| formula | space group | system | functional | remark | result |
|---|---|---|---|---|---|
| perovskite (SrTiO3)_4 containing 1 substitutional Ba at Sr positions | - | (001) film at +1% biaxial strain, space group Pmm2, pseudocubic axes a ≤ b, single domain at 0 K and fixed strain | PBEsol | the same calculation in r2SCAN+rVV10 missed its lab check; for one orientation of the dopants; the cell is polar, so this may be a frozen ferroelectric's response; its symmetry isn't settled; omits the quantum motion that keeps real SrTiO3 non-polar | lowest principal static permittivity 51.7; middle principal static permittivity 104; highest principal static permittivity 235 |
| tetragonal (P42/nmc) Hf0.5Zr0.5O2 with Mg on 3.12% of the cation sites and compensating vacancies on 1.56% of the O sites | - | clamped to the polar phase's (001) plane at +1% biaxial strain, in its own lowest orientation, one quasi-random Zr16Hf15MgO63 cell | PBEsol | the same calculation in r2SCAN+rVV10 missed its lab check; the tetragonal cell is distorted, and is tetragonal only on average | mean static permittivity (at fixed strain) 40.9; static permittivity normal to the film (at fixed strain, with its fourfold axis in the film's plane) 51.6; lowest principal static permittivity (at fixed strain) 20.8; middle principal static permittivity (at fixed strain) 48.8; highest principal static permittivity (at fixed strain) 53.2 |
| dicobalt hexacarbonyl tert-butylacetylene adsorbed on bare amorphous InGaZnO4 | - | coverage 0.86 per nm², intact | rev-vdW-DF2//r2SCAN+rVV10 | not checked against measurements; one small patch, and a learned potential made the glass | adsorption energy (negative if bound) -1.12 eV |
| fluorite CaF2 | - | Va_{F} center, in its lowest form at each charge | DD-r2SCAN | not checked against measurements | transition level above valence band (+1/0) 9.92 eV; pressure coefficient of the transition level's height above the valence band (+1/0) 3 meV/GPa; pressure coefficient of the transition level's depth below the conduction band (+1/0) 67 meV/GPa |
| Al3Hf2 | Fdd2, #43 | r2SCAN structure, axes c < a < b | r2SCAN | - | ballistic conductance per area (across the (001) plane) 0.496 ×10¹⁵ S/m²; ballistic conductance per area (across the (100) plane) 0.383 ×10¹⁵ S/m²; ballistic conductance per area (across the (010) plane) 0.332 ×10¹⁵ S/m²; ballistic conductance per area (across the (110) plane) 0.359 ×10¹⁵ S/m²; ballistic conductance per area (across the (101) plane) 0.462 ×10¹⁵ S/m²; ballistic conductance per area (across the (011) plane) 0.474 ×10¹⁵ S/m² |
| perovskite-structured BaZrO3 | - | (111) film at +2% biaxial strain, space group R-3c, pseudocubic axes a ≤ b ≤ c | LDA | not checked against measurements | lattice constant a 4.180 Å; lattice constant b 4.180 Å; lattice constant c 4.180 Å; volume per formula unit 72.95 Å³; mean bond angle at the anions that join octahedra 170.4 degrees; largest deviation of a cell angle from 90° 1.4 degrees |
| an isolated pair of neutral Ca and Co atoms | - | lowest electronic state found, spin-unrestricted | scalar-relativistic ωB97M-V | unlike r2SCAN's | net number of unpaired spins (0.4 Å apart) 1 |
| monoclinic HfO2 | P21/c | interstitial W, charge -3, spin 1/2, about C1 symmetry, nucleus: O with 3 Hf at 2.05 to 2.09 Å, 3.0 Å from the atom with the most spin | HSE06 | this charge is never the stable one | net p spin on the atom (in its PAW sphere) 0.038 electrons |